At the DFT-PBEsol level, GaB$_3$P$_2$Sb$_2$ (space group Amm2) shows a density of electronic states g(E) within roughly 0.2 eV on either side of the Fermi level of 0.161 states/eV per atom. According to rMS-RPBEl, Ba$_2$Y$_2$Ge$_2$O (space group I4/mmm) has an E$_{form}$ of -1.37 eV per atom. According to SevenNet-l3i5 (machine-learned potential), Ba$_2$Bi$_2$O$_5$ (space group P2$_1$/c) (under an applied pressure of 1.5 GPa) has a cell volume per atom of 19.2 Å³ per atom. According to DFT-PBEsol, Ba$_2$UCrO$_6$ (space group P4/mmm) (P4/mmm site ordering, fraction of unlike pairs = 67%) has a crystal density of 7.719 g cm⁻³ and a mean nearest-neighbor separation of 2.201 Å.